{"formula": "Ba3Cr2TaO9", "sg": "Ama2", "xc": "HSE06", "calculated band gap Eg [eV]": 1.01}
{"formula": "AlPdNiHf", "sg": "P63mc", "xc": "r2SCAN", "CIELAB lightness": 69, "redness (a*)": 0.00, "b* coordinate in CIELAB colour space": -8, "chroma C*": 8}
{"formula": "Cu3Zn7", "sg": "C2/m", "xc": "r2SCAN", "stiffness matrix element C46 [GPa]": 3.6}
{"formula": "Pt2Sc7Se2", "sg": "Imm2", "xc": "r2SCAN", "remark": "metallic, and in good metals electrons carry most of the heat", "bulk-to-shear modulus ratio": 2.15, "longitudinal elastic wave velocity (vl) [km s⁻¹]": 4.80, "transverse elastic wave velocity vt [km s⁻¹]": 2.57, "average elastic wave velocity vm [km s⁻¹]": 2.87, "ΘD [K]": 312, "minimum lattice thermal conductivity κ_min [W/(m·K)]": 0.73}